Simulation summary

At the AM05 level, trigonal MgHgZnSe3 (#156) shows an electron band mass of 0.05 m0.
According to DFT-PBEsol, tetragonal Pb2TiSiO6 (#123) (remark: doubtful) has an electron band mass of 0.60 m0.
At the DFT-r2SCAN level, monoclinic ZrPtS2Se2 (#12) shows an electron band mass of 0.43 m0.
According to r2SCAN+D3(BJ)-ATM, rhombohedral Be3CdZn3Te7 (#160) has an electron band mass of 0.18 m0.
At the DFT-PBEsol level, rhombohedral CaAl4As4Se (#160) shows an electron band mass of 0.12 m0.
At the r2SCAN+D3(BJ)-ATM level, trigonal CaSnWO6 (#149) shows an electron band mass of 0.78 m0.
At the DFT-r2SCAN level, Ge6SSe4Te (P3m1) (remark: doubtful: it relaxed to a cell whose proportions differ from the given one's by over 8%) shows an electron band mass of 0.25 m0.
At the TASK level, rhombohedral CuSiPS (#160) shows an electron band mass of 0.34 m0.
According to DFT-r2SCAN, orthorhombic Cd3SSeTe (#44) has an electron band mass of 0.10 m0.
According to DFT-r2SCAN, tetragonal KLiMg2Bi2 (#99) has an electron band mass of 0.12 m0.
At the mTASK level, monoclinic SrS3 (#7) (remark: doubtful) shows an electron band mass of 0.97 m0.
At the vdW-DF3-opt2 level, monoclinic Zn2CdHgS3Se (#6) shows an electron band mass of 0.07 m0.
At the DFT (LDA) level, tetragonal Mg2Cd2ZnSe5 (#119) shows an electron band mass of 0.10 m0.
According to rev-vdW-DF2+U, trigonal Be3Hg2ZnTe6 (#156) (remark: doubtful: the gap is so narrow that the bands may be inverted) has an electron band mass of 0.06 m0.
According to DFT-r2SCAN, MgZnCdSSe2 (Cc) has an electron band mass of 0.18 m0.
At the r2SCAN+rVV10 level, KTlIn2Cl4 (P2/m) (remark: doubtful) shows an electron band mass of 0.37 m0.